Computed values

Task: estimate the GGA-PBEsol result for a neutral Ce vacancy in CeAl2 (Fd-3m) (24-atom cell).
Answer: largest local spin magnetic moment μ_spin 0.658 μB